Simulation summary

At the PBEsol level, the (10-11) surface of Au3In3Sn in R-3 (13.1 Å film) shows an electron work function of 4.17 eV.
At the r²SCAN level, the (001) surface of Pt2Cu in Cmcm (9.7 Å film) shows an electron work function of 5.41 eV.
According to HSE06, a (110) slab of CaMgYZn in No. 99 (5.0 Å thick film) has an electron work function of 3.02 eV.
At the r²SCAN level, the (110) surface of Y3RhPd2InSn2 in Amm2 (3.6 Å film) shows an electron work function of 3.30 eV.